Computed values

According to LDA, Al4Si4TeSe3 (No. 6) (remark: doubtful: it includes the strain energy of another functional's geometry) has an AlSiTe–AlSiSe mixing energy (R-3m endmembers as reference) of 4.045 meV atom⁻¹. According to r²SCANh, Al2Si2TeSe (P2/m) (remark: doubtful: it includes the strain energy of another functional's geometry) has an AlSiTe–AlSiSe mixing energy (R-3m endmembers as reference) of 0.322 meV atom⁻¹.